| Formula | Space group | Case | Method | Maximum host-atom displacement [Å] |
|---|---|---|---|---|
| Cd6SeTe5 | P1 | neutral O interstitial, 24-atom cell | HSE06 | 0.479 |
| Ge2SiC | Pm, no. 6 | neutral C interstitial (C_i), 24-atom cell | r2SCAN | 0.752 |
| AlV7 | Cmmm, no. 65 | neutral Al-site vacancy (v_Al), 32-atom cell | r2SCAN | 0.230 |
| CuAg6 | R-3, no. 148 | neutral Ne interstitial (Ne_i), 28-atom cell | r2SCAN | 1.188 |